the gas-phase ion-pair formation e⁻ + n-C6H14 → nBu⁺ (rearranged) + C2H5⁻ + e⁻ (parent molecule: hexane) was studied in ωB97M-V//ωB97X-D3(BJ) (remark: not checked against measurements), where its thermochemical threshold energy at 0 K equals 10.91 eV. the OH⁻ + TaCl2 fragmentation channel in DEA to gaseous TaCl2(OH) was studied in PBE0-D3(BJ)//ωB97X-D3(BJ) (remark: not checked against measurements; a ground state's spin is unsure), where its thermochemical threshold energy at 0 K equals 3.67 eV. dissociative electron capture by gaseous MoBr3 to give MoBr2 + Br⁻ was studied in CCSD(T)//ωB97X-D3(BJ) (remark: not checked against measurements), where its thermochemical threshold energy at 0 K equals 0.02 eV. Within CCSD(T)//ωB97X-D3(BJ), the formation of the VO⁺/F⁻ ion pair in electron collisions with free VOF molecules (remark: not checked against measurements; some of this molecule's thresholds have a large triples correction) is found to have a thermochemical threshold energy at 0 K of 9.68 eV. the gas-phase dissociative ionization e⁻ + triazole → C2H2N3 (SMILES C1=NC=N[N]1) + H⁺ + 2 e⁻ (parent molecule: 1,2,4-triazole) was studied in B2GP-PLYP-D3(BJ)//ωB97X-D3(BJ) (remark: this method's mean absolute error is over its lab check's limit), where its thermochemical threshold energy at 0 K equals 18.23 eV. Within B2GP-PLYP-D3(BJ)//ωB97X-D3(BJ), the gas-phase dissociative electron attachment e⁻ + GeCl3(dmae) → GeCl3 + dmae⁻ (dmae: 2-dimethylaminoethoxo) (remark: not checked against measurements) is found to have a thermochemical threshold energy at 0 K of 2.16 eV. Within ωB97M-V//ωB97X-D3(BJ), the gas-phase electron-impact dissociative ionization HCNH + e⁻ → CH⁺ + NH + 2e⁻ (parent molecule: iminomethyl radical) (remark: not checked against measurements) is found to have a thermochemical threshold energy at 0 K of 17.65 eV. the CF3CF2CF2CF2CF2⁺ + F + 2e⁻ channel in electron ionization of gaseous C5F12 (parent molecule: perfluoropentane) was studied in ωB97M-V//ωB97X-D3(BJ), where its thermochemical threshold energy at 0 K equals 14.08 eV. the gas-phase dissociative electron attachment e⁻ + TiF4(NHMe2) → TiF3(NHMe2) + F⁻ was studied in ωB97M-V//ωB97X-D3(BJ) (remark: not checked against measurements), where its thermochemical threshold energy at 0 K equals 1.95 eV. Within PBE0-D3(BJ)//ωB97X-D3(BJ), the reaction GaH(OH)(g) + e⁻ → GaH⁺(g) + OH⁻(g) + e⁻ (remark: not checked against measurements) is found to have a thermochemical threshold energy at 0 K of 9.69 eV. Within PBE0-D3(BJ)//ωB97X-D3(BJ), the gas-phase dissociative ionization e⁻ + ZrCl4(SMe2) → ZrCl4 + Me2S⁺ + 2 e⁻ (remark: not checked against measurements) is found to have a thermochemical threshold energy at 0 K of 9.24 eV. Within PBE0-D3(BJ)//ωB97X-D3(BJ), the gas-phase dissociative ionization e⁻ + ZrMeCl3 → ZrMeCl2 + Cl⁺ + 2 e⁻ (remark: not checked against measurements) is found to have a thermochemical threshold energy at 0 K of 18.05 eV. the VO⁺ + Cl + 2e⁻ channel in electron ionization of gaseous VOCl was studied in r2SCAN-D4//ωB97X-D3(BJ) (remark: not checked against measurements), where its thermochemical threshold energy at 0 K equals 11.88 eV. the gas-phase dissociative ionization e⁻ + HfCpCl2 → HfCl2 + Cp⁺ + 2 e⁻ was studied in r2SCAN-D4//ωB97X-D3(BJ) (remark: not checked against measurements), where its thermochemical threshold energy at 0 K equals 12.89 eV. the gas-phase ion-pair formation e⁻ + Ti(allyl)Cl3 → Ti(allyl)Cl2⁺ + Cl⁻ + e⁻ was studied in ωB97M-V//ωB97X-D3(BJ) (remark: not checked against measurements), where its thermochemical threshold energy at 0 K equals 7.47 eV. Within PBE0-D3(BJ)//ωB97X-D3(BJ), H⁺ fragment ion production via e⁻ + CH2 → CH + H⁺ + 2e⁻ in the gas phase (remark: not checked against measurements) is found to have a thermochemical threshold energy at 0 K of 18.14 eV. Within r2SCAN-D4//ωB97X-D3(BJ), the process Fe(OAc)2(g) + e⁻ → Fe(OAc)(g) + OAc⁺(g, rearranged) + 2e⁻ (remark: not checked against measurements; a ground state's spin is unsure) is found to have a thermochemical threshold energy at 0 K of 12.52 eV. Within PBE0-D3(BJ)//ωB97X-D3(BJ), the gas-phase ion-pair formation e⁻ + RuCpCl → RuCl⁺ + Cp⁻ + e⁻ (remark: not checked against measurements) is found to have a thermochemical threshold energy at 0 K of 10.69 eV. the gas-phase dissociative electron attachment e⁻ + AlH(OSiMe3) → AlH⁻ + OSiMe3 was studied in PBE0-D3(BJ)//ωB97X-D3(BJ) (remark: not checked against measurements), where its thermochemical threshold energy at 0 K equals 3.93 eV. dissociative electron capture by gaseous SbOBr3 to give SbOBr2 + Br⁻ was studied in B2GP-PLYP-D3(BJ)//ωB97X-D3(BJ) (remark: not checked against measurements), where its thermochemical threshold energy at 0 K equals -0.90 eV. Within B2GP-PLYP-D3(BJ)//ωB97X-D3(BJ), the gas-phase dissociative ionization e⁻ + GaMe2(GeH3) → GaMe2 + GeH3⁺ + 2 e⁻ (remark: not checked against measurements) is found to have a thermochemical threshold energy at 0 K of 10.84 eV. the gas-phase dissociative electron attachment e⁻ + Mo(acac) → Mo⁻ + acac (acac: acetylacetonato) was studied in PBE0-D3(BJ)//ωB97X-D3(BJ) (remark: not checked against measurements; a ground state's spin is unsure), where its thermochemical threshold energy at 0 K equals 2.67 eV. Within PBE0-D3(BJ)//ωB97X-D3(BJ), the gas-phase dissociative ionization e⁻ + AlMe2(SH) → AlMe2⁺ + SH + 2 e⁻ (remark: not checked against measurements) is found to have a thermochemical threshold energy at 0 K of 10.29 eV. the gas-phase dissociative electron attachment e⁻ + Cu(dmap)2 → Cu(dmap) + dmap⁻ (dmap: 1-dimethylamino-2-propoxo) was studied in PBE0-D3(BJ)//ωB97X-D3(BJ) (remark: not checked against measurements), where its thermochemical threshold energy at 0 K equals 2.02 eV.